DFT results

Calculations on Pb3Zr2HfO9 (P3m1) with DFT-r2SCAN yield a formation energy of -2.7 eV atom⁻¹.

Calculations on PdRhTi4 (P4/mmm) with rev-vdW-DF2 yield a calculated E_gap of 0.0 eV.

With r²SCAN+SOC, we obtain for TiRhPtAu (Pmmm) a formation energy of -0.7 eV atom⁻¹.

With PET-OMAD-S (machine-learned potential), we obtain for Al2BaC2 (P-3m1) a mean atomic volume of 15 Å3/atom.

With DFT-HSE06, we obtain for S4VW2 (C2/m) an average DOS within approximately ±0.2 eV of the Fermi level of 0.166 states/eV per atom, a near-EF spin polarization of -9.05 % and a largest local spin magnetic moment μ_spin of 2.511 Bohr magnetons.

Calculations on PtSeTe (P2/m) with HSE06+D3(BJ) yield an average DOS within approximately ±0.4 eV of the Fermi level of 0.247 states/eV per atom.

With DFT-r2SCAN, we obtain for Cu4MgP2 (P42/mnm) a lowest q = 0 optical phonon frequency ν_opt (minus sign if imaginary) of 77.77 1/cm.

With PET-MAD-S 1.6 (machine-learned potential), we obtain for Cd3ZnSe3Te (P3m1) a mean atomic volume of 29 Å3/atom.

With DFT (LDA), we obtain for L12 FePd3 an average DOS within approximately ±0.2 eV of the Fermi level of 1.163 states/eV per atom, a mean Fermi velocity ⟨vF⟩ of 2.645 10⁵ m/s, a near-EF spin polarization of -54.98 % and a largest local spin magnetic moment μ_spin of 3.112 Bohr magnetons. In experiments on it, the ordered moment is 3 μB (Cu3Au (L1_2) type, ordered, for Fe, extrapolated to 0 K, neutron diffraction and magnetization).

Calculations on CN3V2W2 (Pm) (on the lattice of Nb2V2CN3) with DFT-HSE06 yield an average DOS within approximately ±0.2 eV of the Fermi level of 0.299 states/eV per atom.

With DFT-PBEsol, we obtain for Ca2CdS2Se2Zn (C2) an electron effective mass of 0.21 m₀.

With DFT-r2SCAN, we obtain for Sn3SiGe4 (P-43m) a highest Γ-point phonon frequency of the simulation cell of 349.2 1/cm and an alloy formation enthalpy from the F-43m parent compounds SiGe and SnGe of 33.01 meV per atom.

With BEEF-vdW, we obtain for manganese diselenide (P63/mmc) (remark: not the ground state; doubtful) an average DOS within approximately ±0.2 eV of the Fermi level of 0.433 states/eV per atom.

Calculations on MoW3 (Immm) (-2% biaxial strain in the (010) plane) with HSEsol yield a calculated E_gap of 0.0 eV.

Calculations on AgO2Rb (Cmcm) with r²SCAN+D4 yield an average high-frequency dielectric constant of 3.856 and a zero-frequency electronic refractive index (directional average) of 1.964.

Calculations on Al4AsP3 (R3m) (at 2 GPa) with DFT-r2SCAN yield a mean atomic volume of 21 Å3/atom.